First-principles data

HSE06 (relaxed in HSE06) predicts that a +2 charged peroxide defect (self-trapped holes) in amorphous indium gallium zinc oxide (In:Ga:Zn = 5:1:3) (remark: a learned potential made the glass; not checked against measurements, and a related check on crystals missed) has a standard deviation over sites at the top of the valence band of the effective correlation energy U of 0.39 eV.